Computed values

Hf4IrAu (110) (No. 123), 9.1 Å film; DFT-LDA; average DOS within approximately ±0.2 eV of the Fermi level 0.806 states/eV per atom
Mn (Pm-3n), (111) surface, 5.4 Å film; DFT (PBEsol) (remark: doubtful); average DOS within approximately ±0.2 eV of the Fermi level 1.080 states/eV per atom; spin polarization near the Fermi level 7.13 %; maximum spin magnetic moment on a single atom 3.303 μ_B